Formula & Space group & Case & Theory & Remark & Mean outward displacement of first-shell atoms from the defect site [Å] & Maximum displacement of a host atom from its unrelaxed position [Å] \\
\hline
SnGe & P21 & neutral Sn vacancy (site 3 of 3), 24-atom cell & GGA-PBEsol & - & -0.108 & 0.920 \\
Ir-Co compound Ir$_8$Co & I4/mmm & neutral missing Ir atom ($\mathrm{v_{Ir}}$) (next to 1 Co and 11 Ir), 27-atom cell & r²SCAN & - & -0.028 & 0.047 \\
niobium tungsten chromium nitride (NbW$_4$CrN$_6$) & P$\bar{6}$m2 & neutral missing W atom ($\mathrm{v_{W}}$) (site 2 of 2), 48-atom cell & GGA-PBEsol & not the ground state; doubtful & 0.031 & 0.249 \\
cadmium mercury zinc sulfide (Cd$_2$Hg$_3$ZnS$_6$) & P3m1 & neutral Cd on the Zn site ($\mathrm{Cd_{Zn}}$), 48-atom cell & r²SCAN & - & 0.142 & 0.159 \\
barium arsenide (Ba$_2$As) & Fm$\bar{3}$m & neutral missing Ba atom ($\mathrm{v_{Ba}}$), 24-atom cell & r²SCAN & - & 0.176 & 0.404 \\
Ti-Nb-Ru-Al compound Ti$_2$NbRu$_6$Al$_3$ & C2/m & neutral Ti on the Ru site ($\mathrm{Ti_{Ru}}$) (next to 4 Al, 1 Nb and 3 Ti), 24-atom cell & r²SCAN & - & 0.093 & 0.130 \\
yttrium platinum aluminum silicide (Y$_2$Pt$_3$AlSi$_4$) & P$\bar{4}$m2 & neutral missing Pt atom ($\mathrm{v_{Pt}}$) (4-fold site), 30-atom cell & r²SCAN & - & -0.020 & 0.036 \\
Pb$_6$SSe$_3$Te$_2$ & C2/m & neutral Se on the Pb site ($\mathrm{Se_{Pb}}$) (site 2 of 2), 36-atom cell & HSE & - & 0.047 & 0.426 \\
calcium bismuth oxide (Ca$_5$Bi$_3$O$_{12}$) & P$\bar{6}$2m & neutral missing Bi atom ($\mathrm{v_{Bi}}$), 40-atom cell & r²SCAN & doubtful: the cell, or its vacuum, may be too small for this result & 0.391 & 1.018 \\
ordered ZnSi$_{0.5}$Ge$_{0.5}$P$_2$ & I$\bar{4}$ & neutral missing Zn atom ($\mathrm{v_{Zn}}$) (site 2 of 2), 40-atom cell & r²SCAN & - & -0.137 & 0.153 \\
yttrium zinc silicide (Y$_3$Zn$_2$Si$_4$) & C2/m & neutral Y on the Zn site ($\mathrm{Y_{Zn}}$), 27-atom cell & r²SCAN & - & 0.060 & 0.354 \\
In2Al5P2As5 & Cm & neutral P-on-As antisite (site 3 of 5), 42-atom cell & r²SCAN & - & -0.060 & 0.064 \\
BiSb$_5$Se$_2$Te$_7$ & P3m1 & neutral missing Sb atom ($\mathrm{v_{Sb}}$) (site 5 of 5), 45-atom cell & r2SCAN+D3(BJ) & - & -0.011 & 0.214 \\
Ti4CrCN4 & C2/m & neutral Ti vacancy (next to 2 C and 4 N), 30-atom cell & r²SCAN & not the ground state & 0.078 & 0.116 \\
strontium gold germanide (SrAu$_3$Ge) & C2/m & neutral Au on the Ge site ($\mathrm{Au_{Ge}}$), 30-atom cell & r²SCAN & - & 0.132 & 0.169 \\
La-Pt-Zn-Ga compound La$_2$Pt$_4$ZnGa$_3$ & P$\bar{4}$m2 & neutral missing Ga atom ($\mathrm{v_{Ga}}$) (5-fold site), 30-atom cell & r²SCAN & - & -0.066 & 0.287 \\
ordered In$_{0.5}$Ga$_{0.5}$S$_{0.25}$Se$_{0.75}$ & P3m1 & neutral Se on the S site ($\mathrm{Se_{S}}$), 32-atom cell & r2SCAN+D3(BJ) & - & 0.028 & 0.032 \\
MgY2HfO6 & R3 & neutral Y-on-Hf antisite, 40-atom cell & r²SCAN & - & 0.124 & 0.171 \\
Fe-Co-Pt-Ni compound FeCo$_2$PtNi$_4$ & P4mm & neutral missing Ni atom ($\mathrm{v_{Ni}}$) (next to 4 Co, 4 Ni and 4 Pt), 32-atom cell & r²SCAN & - & -0.023 & 0.057 \\
Sc-Ta-Pt compound Sc$_3$TaPt$_{12}$ & P4/mmm & neutral missing Pt atom ($\mathrm{v_{Pt}}$) (site 1 of 5), 32-atom cell & r²SCAN & - & -0.017 & 0.028 \\
zirconium tantalum vanadium germanide (ZrTaV$_2$Ge$_2$) & P4mm & neutral missing Ge atom ($\mathrm{Va_{Ge}}$) (next to 4 Ta, 4 V and 1 Zr), 24-atom cell & r²SCAN & - & -0.056 & 0.193 \\
LaAu9Zn3 & P-1 & neutral Zn vacancy (6-fold site), 26-atom cell & r²SCAN & - & -0.099 & 0.152 \\
NpAsSe & P4/nmm & neutral missing Se atom ($\mathrm{v_{Se}}$), 24-atom cell & GGA-PBEsol & - & 0.019 & 0.094 \\
Sr-Y-Pb compound SrYPb$_6$ & Fm$\bar{3}$m & neutral Sr on the Pb site ($\mathrm{Sr_{Pb}}$), 32-atom cell & r²SCAN & - & 0.070 & 0.309 \\